Simulation summary

Compound & Symmetry & Theory & Result \\
\hline
CaCu5-type YCu$_5$ & - & DFT-PBE & N(E) within ~0.2 eV of E$_F$ 0.553 states/eV per atom \\
Mn3Fe3Sn2 & P-6m2 & SevenNet-l3i5 (machine-learned potential) & heat of formation 0.04 eV/atom \\